DFT results

[VASP (PBEsol with hybrid band edges)] Al-doped 4H-SiC (N_Al = 10^18.35 cm⁻³, T_growth = 2150 °C, anion share = 1): log₁₀ of the hole density in cm⁻³ = 16.12, acceptor level EA = 0.354 eV, log₁₀ of the concentration of compensating charges in cm⁻³ = 14.98, chemical-potential supersaturation = -1.50 eV
[our DFT code (r2SCAN)] WSe₂ grown in a hydrogen ambient (10^0 bar, 1100 °C, anion share 0.6) with Nb at a doping level of 10^20.6 cm⁻³ and given a post-growth anneal at 700 °C: log₁₀ of the hole density in cm⁻³ = 20.60, acceptor level EA = 0.0823 eV, decimal logarithm of the solubility in atoms per cubic centimetre = 21.09, chemical-potential supersaturation = -0.329 eV
[HSE (25% exact exchange in Si, 33% in Ge) defect energies in mass action] silicon (dopant: gallium, concentration: 10^19.2 atoms/cm³, growth temperature: 1100 °C): log₁₀ of the hole density in cm⁻³ = 19.20, decimal logarithm of the solubility in atoms per cubic centimetre = 19.90, chemical-potential supersaturation = -0.336 eV
[VASP (PBEsol with hybrid band edges)] ZnTe, doped with 10^16.55 cm⁻³ Li, grown at 900 °C with anion share 1: log₁₀ of the hole density in cm⁻³ = 17.61, acceptor level EA = 0.0447 eV, decimal logarithm of the solubility in atoms per cubic centimetre = 20.90, chemical-potential supersaturation = -1.02 eV
[HSE (33% exact exchange) defect energies in mass action] Na-doped SnSe (10^19.08 cm⁻³) grown at 570 °C with an anion share of 1: log₁₀ of the hole density in cm⁻³ = 19.43, chemical-potential supersaturation = -0.199 eV
[VASP (PBEsol with hybrid band edges)] Be-doped GaSe (10^17.2 cm⁻³) grown at 900 °C with an anion share of 0.7: log₁₀ of the hole density in cm⁻³ = 12.49, log₁₀ of the concentration of compensating charges in cm⁻³ = 17.19, decimal logarithm of the solubility in atoms per cubic centimetre = 18.05, chemical-potential supersaturation = -0.330 eV
[our DFT code (r2SCAN)] GaAs, doped with 10^20 cm⁻³ Be, grown at 900 °C with anion share 0.65: log₁₀ of the hole density in cm⁻³ = 20.00, acceptor level EA = 0.0202 eV, chemical-potential supersaturation = -0.425 eV